First-principles data

With r²SCAN+U, we obtain for CrCl2F (Immm, No. 71) an average volume per atom of 19.9 A^3/atom. Calculations on Tc2Mo (P6_3/mmc, No. 194) with r²SCAN yield a formation energy from the elements of 0.16 eV atom⁻¹. With GGA-PBE, we obtain for Al2SiO5 (C2/c, No. 15) a theoretical density of 3.87 g/cc, a formation energy ΔEcp relative to the most competing phases of 101 meV atom⁻¹ and an atomisation energy per atom of 6.19 eV atom⁻¹. When Al2SiO5 (phase not stated) is measured, the density is 3.145 g/cm³. Calculations on CaNi4Sn2 (I4/mcm) with PBEsol+DMFT at 600 K with a fixed double counting yield a magnetic-ion contribution to the states at the poorer edge of the DMFT gap (0 if there is no gap or a wide band sets it) of 0.0 %. With r²SCANh, we obtain for beta-calcium nitride an average volume per atom of 18.1 A^3/atom. With G0W0@r²SCAN, before the exciton, we obtain for Li2SrMgP2O8 (P-3, No. 147) a one-shot GW bandgap before subtracting the exciton binding energy of 9.45 eV. Calculations on PdSn (P63/mmc) with the RPA on formation and cohesion (on PBEsol's orbitals) yield a cohesive energy in the random-phase approximation of 3.87 eV atom⁻¹. With r²SCAN+U, we obtain for Fe2BiAcO6 (Imm2, No. 44) a formation energy from the elements of -2.18 eV atom⁻¹.